First-principles data

1. tetragonal BaSrTi2O6(110) [perovskite (100)] on orthorhombic Rb2Se3(010): r2SCAN+rVV10 work of separation W_sep 0.79 J m-2, shortest interfacial contact distance 2.72 Å
2. Co2Si-type Ni2Ge(101) on cubic PbSe(111): r2SCAN+rVV10 (remark: this method failed a lab check: work of separation) work of separation W_sep 1.04 J m-2
3. F-43m SiC(110) on R-3 BiI3(01-12): r2SCAN+rVV10 work of separation W_sep 0.73 J m-2, shortest interfacial contact distance 2.21 Å, interfacial dipole shift -0.22 eV
4. tetragonal TaO2(100) on CrB-type NiB(010): r2SCAN+rVV10 work of separation W_sep 1.72 J m-2, shortest interfacial contact distance 1.87 Å, contact potential Vc -1.02 eV
5. rhombohedral KLaTe2(01-12) on hexagonal SrCuAs(11-20): r2SCAN+rVV10 work of separation W_sep 0.88 J m-2, shortest interfacial contact distance 2.51 Å, interfacial dipole shift 1.44 eV
6. hexagonal WC(10-10) on cubic PbSe(100): r2SCAN+rVV10 (remark: this method failed a lab check: work of separation) work of separation W_sep 1.06 J m-2
7. Ag(001) coating on Sr-terminated SrVO3(001): r2SCAN+rVV10 work of separation W_sep 0.88 J m-2, W_adh (upper limit 2 × metal surface energy) 0.88 J m-2, wetting angle 109 degrees
8. cubic AlAs(110) on γ-Mg2GeO4(110): r2SCAN+rVV10 work of separation W_sep 2.25 J m-2, shortest interfacial contact distance 1.74 Å, interfacial dipole shift -0.29 eV
9. Hf(0001) coating on CaO(001): r2SCAN+rVV10 (remark: this method failed a lab check: a work of adhesion's change between two substrates) work of separation W_sep 1.09 J m-2, W_adh (upper limit 2 × metal surface energy) 1.09 J m-2, wetting angle 120 degrees
10. α-Th(100) on body-centered cubic Mo(100): r2SCAN+rVV10 work of separation W_sep 4.00 J m-2, shortest interfacial contact distance 2.79 Å, contact potential Vc -0.30 eV
11. orthorhombic LaRhO3(001) on cubic PbTe(110): r2SCAN+rVV10 work of separation W_sep 0.89 J m-2, shortest interfacial contact distance 2.34 Å, interfacial dipole shift -0.51 eV
12. R-3c ScBO3(10-14) on Pnma ScAlO3(100): r2SCAN+rVV10 work of separation W_sep 1.92 J m-2, shortest interfacial contact distance 2.03 Å, interfacial dipole shift 0.25 eV
13. orthorhombic PbBr2(100) on cubic Rb2PtCl6(110): r2SCAN+rVV10 work of separation W_sep 0.33 J m-2, shortest interfacial contact distance 3.14 Å, interfacial dipole shift 0.83 eV
14. rhombohedral As(0001) on tetragonal Fe2B(101): r2SCAN+rVV10 work of separation W_sep 1.52 J m-2, shortest interfacial contact distance 2.10 Å, contact potential Vc 0.19 eV
15. Y(0001) on Al-ended V2AlC(0001) (211 MAX structure): r2SCAN+rVV10 (remark: this method failed its lab check) work of separation W_sep 2.75 J m-2, W_adh (upper limit 2 × metal surface energy) 2.42 J m-2, wetting angle 0 degrees
16. cubic HfW2(111) on cubic SrPd2(111): r2SCAN+rVV10 work of separation W_sep 3.79 J m-2, shortest interfacial contact distance 2.72 Å, contact potential Vc 0.26 eV
17. monoclinic Ta2Se3(10-1) on orthorhombic AlGaN2(010) [wurtzite (10-10)]: r2SCAN+rVV10 (remark: this method failed a lab check: work of separation) work of separation W_sep 0.53 J m-2
18. rhombohedral Bi4Se3(0001) on hexagonal ZnS(0001)A [4H polytype]: r2SCAN+rVV10 (remark: this method failed a lab check: work of separation) work of separation W_sep 0.75 J m-2
19. P-3m1 CaI2(0001) on R-3m RbPrSe2(0001): r2SCAN+rVV10 work of separation W_sep 0.15 J m-2, shortest interfacial contact distance 3.87 Å, interfacial dipole shift 0.74 eV
20. tetragonal Zr3Ge(100) on orthorhombic FeP2(101): r2SCAN+rVV10 (remark: this method failed a lab check: work of separation) work of separation W_sep 4.18 J m-2
21. Sr(111) on SrF2(110) (fluorite structure): r2SCAN+rVV10 (remark: this method failed a lab check: a work of adhesion's change between two substrates) work of separation W_sep 0.61 J m-2, W_adh (upper limit 2 × metal surface energy) 0.61 J m-2
22. cubic Ca3SnO(110) on orthorhombic BiNbO4(110): r2SCAN+rVV10 work of separation W_sep 2.11 J m-2, shortest interfacial contact distance 2.07 Å, interfacial dipole shift -2.27 eV
23. hexagonal Co(0001) on rhombohedral CdCl2(0001): r2SCAN+rVV10 (remark: this method failed a lab check: work of separation) work of separation W_sep 0.32 J m-2
24. tetragonal AlInP2(100) [zincblende (110)] on cubic BN(110): r2SCAN+rVV10 work of separation W_sep 0.59 J m-2, shortest interfacial contact distance 1.87 Å, interfacial dipole shift -0.10 eV